Calculated properties

Crystal	System	Theory	Remark	net Hirshfeld charge on the Al atom [e]	Hirshfeld charge on each CH3 ligand [e]	Hirshfeld charge on the formato ligand [e]	Spin population (Hirshfeld) of the aluminum atom	Hirshfeld spin population of each methyl group bound to the central atom	Hirshfeld spin population on the formato ligand
gaseous AlMe2(O2CH)⁻	doublet, anion of: (formato)dimethylaluminium	ωB97X-D3(BJ)	the ion is at best metastable	0.50	-0.31	-0.88	0.04	0.01	0.95